Relaxed structures from a DFT study of SiMe3Cl adsorbed on GaAs(100)-(2×2), ending in As dimers with one H each

They can include metastable forms and reference structures, such as a clean host or a free molecule. Learned potentials proposed many of the starting structures, and made any amorphous part.

A slab (As40C3ClGa32H17Si), relaxed in r2SCAN+rVV10 with the first 36 atoms held:
94
Lattice="11.2952 0 0 0 11.2952 0 0 0 35" pbc="T T F"
H 3.93 3.989 5
H 10.189 4.482 5
H 9.578 9.637 5
H 4.541 10.13 5
As 6.582 0.918 6.049
As 1.889 1.906 6.049
As 0.935 6.565 6.049
As 7.537 7.554 6.049
As 3.645 3.647 6.444
As 10.473 4.824 6.444
As 9.293 9.295 6.444
As 4.826 10.472 6.444
Ga 2.819 0.202 7.573
Ga 5.653 2.621 7.573
Ga 0.199 2.83 7.589
Ga 2.625 5.642 7.589
Ga 8.466 5.85 7.573
Ga 0.005 8.269 7.573
Ga 5.846 8.477 7.589
Ga 8.273 11.289 7.589
As 9.883 1.412 8.899
As 7.059 4.236 8.864
As 4.236 7.059 8.899
As 1.412 9.883 8.864
As 4.236 1.412 9.125
As 9.883 7.059 9.125
As 1.412 4.236 9.158
As 7.059 9.883 9.158
Ga 0 0 10.434
Ga 5.648 0 10.434
Ga 2.824 2.824 10.434
Ga 8.471 2.824 10.434
Ga 0 5.648 10.434
Ga 5.648 5.648 10.434
Ga 2.824 8.471 10.434
Ga 8.471 8.471 10.434
As 4.289 4.193 11.839
As 9.831 4.279 11.841
As 9.935 9.839 11.838
As 4.185 9.925 11.838
As 1.453 1.363 11.852
As 7.019 1.463 11.852
As 7.101 7.008 11.855
As 1.37 7.108 11.852
Ga 8.495 0.004 13.11
Ga 11.273 2.82 13.115
Ga 2.848 5.652 13.112
Ga 5.624 8.467 13.114
Ga 5.658 2.858 13.401
Ga 8.466 5.618 13.406
Ga 11.293 8.492 13.399
Ga 2.824 11.272 13.398
As 1.415 4.236 14.439
As 7.06 9.886 14.436
As 9.879 1.414 14.479
As 4.238 7.055 14.481
As 4.243 1.419 14.859
As 7.062 4.236 14.922
As 9.881 7.054 14.873
As 1.41 9.88 14.894
Ga 11.268 0.232 16.084
Ga 8.508 2.582 16.118
Ga 2.598 2.86 16.063
Ga 0.24 5.607 16.072
Ga 5.613 5.888 16.116
Ga 2.847 8.233 16.089
Ga 8.228 8.505 16.064
Ga 5.894 11.276 16.061
As 10.509 3.619 17.219
As 3.633 4.831 17.231
As 4.81 9.326 17.195
As 9.293 10.464 17.209
As 7.553 0.898 17.637
As 0.953 1.89 17.611
As 1.891 6.566 17.627
As 6.542 7.598 17.617
H 4.492 9.674 18.633
H 9.617 10.116 18.645
H 10.206 3.94 18.661
H 3.953 4.49 18.668
Cl 7.224 4.361 18.96
H 8.795 7.318 19.636
H 10.051 6.071 19.73
C 9.213 6.526 20.263
Si 7.911 5.279 20.718
H 5.994 6.814 20.826
H 9.607 6.991 21.172
H 9.459 3.43 21.267
C 6.431 6.078 21.503
H 5.665 5.338 21.745
C 8.61 3.907 21.76
H 7.858 3.14 21.948
H 6.716 6.587 22.428
H 8.953 4.293 22.724

A slab (As40C3ClGa32H17Si), relaxed in r2SCAN+rVV10 with the first 36 atoms held:
94
Lattice="11.2952 0 0 0 11.2952 0 0 0 35" pbc="T T F"
H 3.93 3.989 5
H 10.189 4.482 5
H 9.578 9.637 5
H 4.541 10.13 5
As 6.582 0.918 6.049
As 1.889 1.906 6.049
As 0.935 6.565 6.049
As 7.537 7.554 6.049
As 3.645 3.647 6.444
As 10.473 4.824 6.444
As 9.293 9.295 6.444
As 4.826 10.472 6.444
Ga 2.819 0.202 7.573
Ga 5.653 2.621 7.573
Ga 0.199 2.83 7.589
Ga 2.625 5.642 7.589
Ga 8.466 5.85 7.573
Ga 0.005 8.269 7.573
Ga 5.846 8.477 7.589
Ga 8.273 11.289 7.589
As 9.883 1.412 8.899
As 7.059 4.236 8.864
As 4.236 7.059 8.899
As 1.412 9.883 8.864
As 4.236 1.412 9.125
As 9.883 7.059 9.125
As 1.412 4.236 9.158
As 7.059 9.883 9.158
Ga 0 0 10.434
Ga 5.648 0 10.434
Ga 2.824 2.824 10.434
Ga 8.471 2.824 10.434
Ga 0 5.648 10.434
Ga 5.648 5.648 10.434
Ga 2.824 8.471 10.434
Ga 8.471 8.471 10.434
As 4.289 4.193 11.838
As 9.831 4.279 11.841
As 9.934 9.838 11.838
As 4.186 9.925 11.838
As 1.452 1.363 11.853
As 7.019 1.463 11.852
As 7.102 7.008 11.855
As 1.37 7.108 11.852
Ga 8.495 0.003 13.11
Ga 11.271 2.82 13.115
Ga 2.846 5.651 13.112
Ga 5.624 8.466 13.115
Ga 5.658 2.858 13.4
Ga 8.466 5.617 13.407
Ga 11.291 8.489 13.399
Ga 2.824 11.271 13.397
As 1.413 4.236 14.44
As 7.061 9.884 14.437
As 9.877 1.413 14.479
As 4.237 7.053 14.48
As 4.244 1.418 14.857
As 7.062 4.236 14.923
As 9.879 7.053 14.877
As 1.409 9.878 14.892
Ga 11.267 0.231 16.083
Ga 8.507 2.58 16.12
Ga 2.597 2.858 16.059
Ga 0.239 5.605 16.076
Ga 5.611 5.886 16.116
Ga 2.846 8.231 16.087
Ga 8.224 8.504 16.07
Ga 5.894 11.276 16.059
As 10.51 3.613 17.222
As 3.633 4.826 17.23
As 4.805 9.329 17.192
As 9.293 10.463 17.212
As 7.552 0.896 17.638
As 0.956 1.886 17.608
As 1.894 6.563 17.628
As 6.532 7.598 17.621
H 4.484 9.678 18.628
H 9.62 10.113 18.647
H 10.217 3.924 18.667
H 3.95 4.48 18.666
Cl 7.262 4.392 19.009
H 8.9 7.339 19.413
H 10.174 6.111 19.492
C 9.368 6.588 20.053
Si 8.11 5.364 20.665
H 6.228 6.931 20.898
H 9.82 7.105 20.905
H 9.673 3.505 21.135
C 6.71 6.202 21.551
C 8.893 4.027 21.692
H 5.958 5.479 21.871
H 8.152 3.289 22.003
H 7.076 6.727 22.438
H 9.348 4.453 22.59

A slab (As40C3ClGa32H17Si), relaxed in r2SCAN+rVV10 with the first 36 atoms held:
94
Lattice="11.2952 0 0 0 11.2952 0 0 0 35" pbc="T T F"
H 3.93 3.989 5
H 10.189 4.482 5
H 9.578 9.637 5
H 4.541 10.13 5
As 6.582 0.918 6.049
As 1.889 1.906 6.049
As 0.935 6.565 6.049
As 7.537 7.554 6.049
As 3.645 3.647 6.444
As 10.473 4.824 6.444
As 9.293 9.295 6.444
As 4.826 10.472 6.444
Ga 2.819 0.202 7.573
Ga 5.653 2.621 7.573
Ga 0.199 2.83 7.589
Ga 2.625 5.642 7.589
Ga 8.466 5.85 7.573
Ga 0.005 8.269 7.573
Ga 5.846 8.477 7.589
Ga 8.273 11.289 7.589
As 9.883 1.412 8.899
As 7.059 4.236 8.864
As 4.236 7.059 8.899
As 1.412 9.883 8.864
As 4.236 1.412 9.125
As 9.883 7.059 9.125
As 1.412 4.236 9.158
As 7.059 9.883 9.158
Ga 0 0 10.434
Ga 5.648 0 10.434
Ga 2.824 2.824 10.434
Ga 8.471 2.824 10.434
Ga 0 5.648 10.434
Ga 5.648 5.648 10.434
Ga 2.824 8.471 10.434
Ga 8.471 8.471 10.434
As 4.289 4.192 11.841
As 9.83 4.278 11.838
As 9.933 9.842 11.838
As 4.184 9.928 11.838
As 1.454 1.363 11.852
As 7.017 1.463 11.855
As 7.1 7.008 11.852
As 1.372 7.108 11.854
Ga 8.495 0.005 13.115
Ga 11.272 2.82 13.111
Ga 2.848 5.651 13.116
Ga 5.624 8.467 13.11
Ga 5.652 2.853 13.408
Ga 8.46 5.613 13.4
Ga 0 8.496 13.397
Ga 2.828 11.278 13.399
As 1.411 4.235 14.44
As 7.058 9.881 14.436
As 9.882 1.418 14.48
As 4.242 7.057 14.479
As 4.239 1.418 14.879
As 7.056 4.235 14.923
As 9.875 7.053 14.854
As 1.416 9.89 14.892
Ga 11.273 0.24 16.087
Ga 8.507 2.585 16.115
Ga 2.583 2.867 16.078
Ga 0.225 5.614 16.058
Ga 5.611 5.889 16.12
Ga 2.852 8.241 16.082
Ga 8.226 8.489 16.057
Ga 5.895 11.26 16.069
As 10.482 3.648 17.229
As 3.605 4.861 17.222
As 4.828 9.3 17.213
As 9.315 10.436 17.189
As 7.588 0.871 17.619
As 0.925 1.91 17.629
As 1.865 6.588 17.606
As 6.57 7.571 17.637
H 4.502 9.648 18.649
H 9.636 10.087 18.626
H 10.164 3.994 18.665
H 3.899 4.556 18.668
Cl 6.787 4.02 19.1
H 5.1 1.075 19.194
H 3.824 2.3 19.319
C 4.607 1.776 19.871
Si 5.839 2.942 20.633
H 4.12 1.194 20.659
H 7.687 1.335 20.87
H 4.255 4.773 21.151
C 7.178 2.029 21.54
C 5.005 4.208 21.708
H 7.919 2.72 21.945
H 5.729 4.918 22.111
H 6.755 1.457 22.37
H 4.502 3.721 22.548
